First-principles data

When Gd on Al's site in wurtzite AlN [P63mc] (neutral, 1e20 defects/cm³, averaged over directions) is calculated with r²SCAN + T-matrix and Boltzmann transport (remark: this method missed its lab check), the reduction of the lattice thermal conductivity at 300 K is 67 % and the added thermal resistivity at 300 K is 5.9 m K/kW.

We ran PBEsol (partly with r²SCAN force constants) + T-matrix and Boltzmann transport on phosphorus-site oxygen (OP) in zinc-blende BP (charge state +1, free-carrier scattering neglected, defect concentration 1 × 10²⁰ cm⁻³) (remark: the same calculation in r2SCAN missed its lab check on dopants that give free carriers) and found that its reduction of the lattice thermal conductivity at 300 K is 59 % and its added thermal resistivity at 300 K is 2.9 m K/kW.

When carbon-site hafnium (HfC) in 3C-CSi (q = +2, Hf relaxed off-site to a vacancy–interstitial-like geometry, no electron–phonon scattering, defect density 1e20 cm⁻³) is calculated with PBEsol (partly with r²SCAN force constants) + T-matrix and Boltzmann transport (remark: the same calculation in r2SCAN missed its lab check on dopants that give free carriers; the defect's scattering is probably a little low; may not be converged in the phonon mesh; from a small supercell, whose images affect the defect strongly), the reduction of the lattice thermal conductivity at 300 K is 78 % and the added thermal resistivity at 300 K is 7.3 m K/kW.

When a vacant P lattice site in zinc-blende InP [F4̄3m] (charge state +1, free-carrier scattering neglected, defect concentration 1 × 10²⁰ cm⁻³) is calculated with HSE06 (partly with r²SCAN force constants) + T-matrix and Boltzmann transport (remark: the same calculation in r2SCAN missed its lab check on dopants that give free carriers; the defect's scattering is probably a little low; a lower structure may have been missed; this charge state may not be the stable one), the reduction of the lattice thermal conductivity at 300 K is 79 % and the added thermal resistivity at 300 K is 51 m K/kW.

We ran r²SCAN + T-matrix and Boltzmann transport on Be on Ga's site in wurtzite GaN [P63mc] (charge -1, no free-carrier scattering, 1e20 defects/cm³, averaged over directions) (remark: this method missed its lab check on dopants that give free carriers; the defect's scattering is probably a little low) and found that its reduction of the lattice thermal conductivity at 300 K is 34 % and its added thermal resistivity at 300 K is 2.1 m K/kW.

We ran HSE06 (partly with r²SCAN force constants) + T-matrix and Boltzmann transport on calcium at a substitutional site (CaGe) in diamond-cubic Ge [Fd3̄m] (q = -2, Ca relaxed off-site to a vacancy–interstitial-like geometry, no electron–phonon scattering, defect density 1e20 cm⁻³) (remark: the same calculation in r2SCAN missed its lab check on dopants that give free carriers; from a small supercell, whose images affect the defect strongly) and found that its reduction of the lattice thermal conductivity at 300 K is 61 % and its added thermal resistivity at 300 K is 23 m K/kW.

We ran HSE06 (partly with r²SCAN force constants) + T-matrix and Boltzmann transport on oxygen-site carbon (CO) in corundum (Al₂O₃) (q = -1, spin 1/2, defects at 1×10²⁶ m⁻³, phonon-electron scattering omitted, mean over crystal directions) (remark: the same calculation in r2SCAN missed its lab check on dopants that give free carriers; the defect's scattering is probably a little low; leaves out scattering by the defect's spin or reorientation) and found that its reduction of the lattice thermal conductivity at 300 K is 6.7 % and its added thermal resistivity at 300 K is 1.9 m K/kW.

We ran PBEsol (partly with r²SCAN force constants) + T-matrix and Boltzmann transport on indium-site copper (CuIn) in c-In₂O₃ (S₆ In site, q = 0, 2 unpaired spins, 1×10²⁰ defects/cm³) (remark: the same calculation in r2SCAN missed its lab check; leaves out scattering by the defect's spin or reorientation) and found that its reduction of the lattice thermal conductivity at 300 K is 4.4 % and its added thermal resistivity at 300 K is 3.6 m K/kW.

When gallium-site zirconium (ZrGa) in ZB AsGa (charge state +1, free-carrier scattering neglected, defect concentration 1 × 10²⁰ cm⁻³) is calculated with r²SCAN + T-matrix and Boltzmann transport (remark: this method missed its lab check on dopants that give free carriers; the defect's scattering is probably a little low), the reduction of the lattice thermal conductivity at 300 K is 43 % and the added thermal resistivity at 300 K is 18 m K/kW.

We ran PBEsol (partly with r²SCAN force constants) + T-matrix and Boltzmann transport on Er incorporated on the In sublattice in cubic AsIn [F-43m] (neutral, 1e20 defects/cm³) (remark: the same calculation in r2SCAN missed its lab check; the host's gap nearly or wholly closes in this functional) and found that its reduction of the lattice thermal conductivity at 300 K is 46 % and its added thermal resistivity at 300 K is 41 m K/kW.

We ran PBEsol (partly with r²SCAN force constants) + T-matrix and Boltzmann transport on nitrogen-site selenium (SeN) in beta-N₄Si₃ (isotropic average, 1 × 10²⁰ cm⁻³ defects of charge +1 at the N(2c) site on the C_3 axis, excluding scattering by free carriers) (remark: the same calculation in r2SCAN missed its lab check on dopants that give free carriers; the defect's scattering is probably a little low; this method makes the pure crystal's conductivity far too high; a defect's relative effect may be much too large) and found that its reduction of the lattice thermal conductivity at 300 K is 56 %.

When germanium-site bromine (BrGe) in zinc-blende GeSi (ordered model, q = +1, n_def = 1×10²⁰ cm⁻³, without phonon-carrier scattering) is calculated with PBEsol (partly with r²SCAN force constants) + T-matrix and Boltzmann transport (remark: the same calculation in r2SCAN missed its lab check on dopants that give free carriers; rough, as its electronic state depends on the k-points; the real, disordered material conducts heat much less well), the reduction of the lattice thermal conductivity at 300 K is 69 % and the added thermal resistivity at 300 K is 21 m K/kW.

When tin-site phosphorus (PSn) in rutile O₂Sn (+1 charge state, 1 × 10²⁰ defects per cm³, excluding scattering by free carriers, isotropic average) is calculated with PBEsol (partly with r²SCAN force constants) + T-matrix and Boltzmann transport (remark: the same calculation in r2SCAN missed its lab check on dopants that give free carriers; the defect's scattering is probably a little low), the reduction of the lattice thermal conductivity at 300 K is 23 % and the added thermal resistivity at 300 K is 7.7 m K/kW.

When Mn on Mg's site in MgO [Fm-3m] (charge +2, 3 unpaired electrons, no free-carrier scattering, 1e20 defects/cm³) is calculated with PBEsol (partly with r²SCAN force constants) + T-matrix and Boltzmann transport (remark: the same calculation in r2SCAN missed its lab check on dopants that give free carriers; the defect's scattering is probably a little low; leaves out scattering by the defect's spin or reorientation), the reduction of the lattice thermal conductivity at 300 K is 18 % and the added thermal resistivity at 300 K is 4.2 m K/kW.

We ran PBEsol (partly with r²SCAN force constants) + T-matrix and Boltzmann transport on aluminum-site beryllium (BeAl) in B3 AlSb (charge state -1, free-carrier scattering neglected, defect concentration 1 × 10²⁰ cm⁻³) (remark: the same calculation in r2SCAN missed its lab check on dopants that give free carriers; the defect's scattering is probably a little low) and found that its reduction of the lattice thermal conductivity at 300 K is 16 % and its added thermal resistivity at 300 K is 4.7 m K/kW.

We ran r²SCAN + T-matrix and Boltzmann transport on zinc-site magnesium (MgZn) in zinc-blende SeZn (neutral, defect concentration 1 × 10²⁰ cm⁻³) (remark: this method missed its lab check) and found that its reduction of the lattice thermal conductivity at 300 K is 8.6 % and its added thermal resistivity at 300 K is 5.2 m K/kW.

When N on O's site in α-Ga2O3 [R-3c] (charge -1, no free-carrier scattering, 1e20 defects/cm³, averaged over directions) is calculated with r²SCAN + T-matrix and Boltzmann transport (remark: this method missed its lab check on dopants that give free carriers; the defect's scattering is probably a little low), the reduction of the lattice thermal conductivity at 300 K is 2.3 % and the added thermal resistivity at 300 K is 1.4 m K/kW.

When aluminum at a substitutional site (AlC) in diamond (C) (charge state +1, 2 unpaired electrons, free-carrier scattering neglected, defect concentration 1 × 10²⁰ cm⁻³) is calculated with r²SCAN + T-matrix and Boltzmann transport (remark: this method missed its lab check on dopants that give free carriers; leaves out scattering by the defect's spin or reorientation; rough, as its spin state depends on the k-points; sensitive to a small gap between the defect's levels), the reduction of the lattice thermal conductivity at 300 K is 73 % and the added thermal resistivity at 300 K is 1.2 m K/kW.

When oxygen-site sulfur (SO) in wurtzite BeO [P6₃mc] (neutral defects, 1 × 10²⁰ cm⁻³, directionally averaged) is calculated with PBEsol (partly with r²SCAN force constants) + T-matrix and Boltzmann transport (remark: the same calculation in r2SCAN missed its lab check), the reduction of the lattice thermal conductivity at 300 K is 41 % and the added thermal resistivity at 300 K is 1.8 m K/kW.

When interstitial C in diamond cubic Si [Fd-3m] (neutral, 1e20 defects/cm³) is calculated with PBEsol (partly with r²SCAN force constants) + T-matrix and Boltzmann transport (remark: the same calculation in r2SCAN missed its lab check; rough, as its electronic state depends on the k-points; rough, as it relaxed to another structure than r2SCAN's; that move may be an artifact of one k-point; rough, as its distortion may be an artifact of one k-point), the reduction of the lattice thermal conductivity at 300 K is 63 % and the added thermal resistivity at 300 K is 13 m K/kW.

When boron-site carbon (CB) in c-BN (q = -1, C relaxed off-site, no electron–phonon scattering, defect density 1e20 cm⁻³) is calculated with r²SCAN + T-matrix and Boltzmann transport (remark: this method missed its lab check on dopants that give free carriers; the defect's scattering is probably a little low), the reduction of the lattice thermal conductivity at 300 K is 43 % and the added thermal resistivity at 300 K is 0.94 m K/kW.

We ran r²SCAN + T-matrix and Boltzmann transport on hafnium-site sodium (NaHf) in baddeleyite-type HfO₂ (-3 charge state, 1 × 10²⁰ defects per cm³, excluding scattering by free carriers, isotropic average) (remark: this method missed its lab check on dopants that give free carriers; the defect's scattering is probably a little low; the host's anharmonic force constants fit less well than usual) and found that its reduction of the lattice thermal conductivity at 300 K is 21 % and its added thermal resistivity at 300 K is 20 m K/kW.

We ran r²SCAN + T-matrix and Boltzmann transport on oxygen-site selenium (SeO) in rhombohedral GaInO₄Zn [R3m] (ordered structure, O site coordinated by 1 Ga and 3 Zn, neutral charge state, defect concentration 1×10²⁰ cm⁻³, directionally averaged) (remark: this method missed its lab check; the real, disordered material conducts heat much less well; probably a little high, from the phonon mesh) and found that its reduction of the lattice thermal conductivity at 300 K is 22 % and its added thermal resistivity at 300 K is 11 m K/kW.

When gallium-site tungsten (WGa) in zinc-blende GaP [F4̄3m] (charge state +1, 2 unpaired electrons, free-carrier scattering neglected, defect concentration 1 × 10²⁰ cm⁻³) is calculated with HSE06 (partly with r²SCAN force constants) + T-matrix and Boltzmann transport (remark: the same calculation in r2SCAN missed its lab check on dopants that give free carriers; the defect's scattering is probably a little low; leaves out scattering by the defect's spin or reorientation; from a small supercell, whose images affect the defect strongly), the reduction of the lattice thermal conductivity at 300 K is 67 % and the added thermal resistivity at 300 K is 18 m K/kW.